Task: estimate the DFT-r2SCAN result for cubic Co4AlSe8 [F-43m].
Answer: λ at the reflectance dip 440 nm and minimum reflectance of the dip 32 %